{"formula": "Rb6Cd8O11", "sg": "P21/c, monoclinic", "case": "temperature: 200", "xc": "Boltzmann equation in r2SCAN", "mean width of the phonons, as a share of their frequency, at 200 K by the Boltzmann equation in r2SCAN [%]": 3.4, "share of the lattice thermal conductivity that is tunnelling between modes at 200 K by the Boltzmann equation in r2SCAN [%]": 33}